Computed values

[r2SCAN+D3(BJ)-ATM] Ba8P4SO in C2/m (remark: doubtful: the cell and its end members may not have kept one structure): energy of mixing from Ba4P2O and Ba4P2S in the Cmce structure = 6.053 meV/atom